Simulation summary

## trigonal SnSi5C6 (space group P31m)
mBEEF results
formation energy: -0.12 eV per atom

## tetragonal lanthanum aluminum germanide (LaAlGe) (space group I41md)
PET-OMAD-S (machine-learned potential) results
formation energy: -0.65 eV per atom

## tetragonal NbNi2 (space group I4/mmm)
HSE06 results
remark: doubtful: it includes the strain energy of another functional's geometry
formation energy: -0.23 eV per atom

## tetragonal MoTa2NbC4 (space group P4/mmm)
HSE06 results
remark: doubtful: it includes the strain energy of another functional's geometry
formation energy: -0.49 eV per atom

## monoclinic TiSe2I2 (space group C2/m)
GAM results
remark: doubtful: it includes the strain energy of another functional's geometry
formation energy: -0.51 eV per atom

## cubic ordered Ba0.75Sr0.25Cl2 (space group Pm-3m)
r²SCAN results
formation energy: -2.91 eV per atom

## monoclinic ordered Hf0.5Ti0.5Te2 (space group P2/m)
r2SCAN+rVV10 results
formation energy: -0.90 eV per atom

## tetragonal ordered BaSr0.5Ca3.5Cd (space group I4mm)
BEEF-vdW results
formation energy: -0.10 eV per atom

## Ba2SrIn2As3P (space group Cm)
PBEsol results
formation energy: -0.84 eV per atom

## cubic BaPt4Ga (space group F-43m)
r²SCAN results
formation energy: -0.51 eV per atom

## trigonal TiMoCN (space group P31m)
HSE06 results
remark: doubtful: it includes the strain energy of another functional's geometry
formation energy: -0.51 eV per atom

## tetragonal Cu2InBSe4 (space group I-4)
PET-OMAD-S (machine-learned potential) results
formation energy: -0.25 eV per atom

## tetragonal Nb4CuGa (space group I422)
r²SCAN results
formation energy: -0.14 eV per atom

## tetragonal V3Mo2Pd (space group P4/mmm)
revTPSS results
remark: doubtful: it includes the strain energy of another functional's geometry
formation energy: -0.10 eV per atom

## tetragonal ordered Ca2LaAl0.5In0.5O (space group I4/mmm)
MACE-MPA-0 (machine-learned potential) results
formation energy: -1.43 eV per atom

## rhombohedral ordered GeS0.125Se0.375Te0.5 (space group R-3m)
GAM results
formation energy: 0.02 eV per atom

## monoclinic Si6CSn3Ge2 (space group C2)
PBEsol results
formation energy: 0.24 eV per atom

## HgTe (space group F-43m)
WC results
formation energy: -0.13 eV per atom
expt.: formation enthalpy = -33.89 kJ/mol

## rhombohedral Zr2CO (space group R-3m)
r²SCAN results
formation energy: -2.00 eV per atom

## In3PAs2 (space group Pmm2)
LDA results
remark: doubtful: it includes the strain energy of another functional's geometry
formation energy: -0.20 eV per atom

## monoclinic silica (SiO2) (space group C2/m)
r²SCAN results
formation energy: -2.83 eV per atom
expt.: SiO2 (alpha, P3121): formation enthalpy = -910.94 kJ/mol (298 K)

## trigonal CaLaAuCu (space group P3m1)
r2SCAN+SOC results
formation energy: -0.41 eV per atom

## hexagonal Ta4Ru3 (space group P6/mmm)
TPSS results
formation energy: -0.14 eV per atom

## trigonal In2H2IBr3 (space group P3m1)
r2SCAN+D3(BJ) results
formation energy: -0.37 eV per atom